{"formula": "reaction Ti(CH3)2Cp2* → Ti(CH3)Cp2* + CH3* on Si/Ti-terminated Ti5Si3(0001)", "xc": "rev-vdW-DF2", "remark": "the program warned about an electronic state", "Ti-C distance in the transition state (breaking bond) [Å]": 3.04, "magnitude of the transition state's imaginary frequency (rigid slab) [cm-1]": 174, "net Bader charge on the adsorbate in the transition state [e]": -0.96, "zero-point correction to the forward barrier [eV]": -0.05}
{"formula": "adsorbed Ti(CH₂)(CH₃) splitting into adsorbed Ti(CH₃) and CH₂ on the C54-TiSi₂(131) slab (Si/Ti-terminated, axes a < b < c)", "xc": "rev-vdW-DF2", "remark": "the saddle has no imaginary mode on a rigid slab", "Ti-C distance in the transition state (breaking bond) [Å]": 3.05, "net Bader charge on the adsorbate in the transition state [e]": -0.60, "zero-point correction to the forward barrier [eV]": 0.03}
{"formula": "the reaction Ti(CH3)Cl* → TiCl* + CH3* on Al-terminated Al3Ti(110) precovered with 5.7 Al(CH3) per nm²", "case": "1.4 nm² cell", "xc": "rev-vdW-DF2", "remark": "the layer has a lower arrangement that the search missed; the saddle has no imaginary mode on a rigid slab; the search may have missed a lower arrangement of the layer", "Ti-C distance in the transition state (breaking bond) [Å]": 3.76, "net Bader charge on the adsorbate in the transition state [e]": -0.57, "zero-point correction to the forward barrier [eV]": -0.01}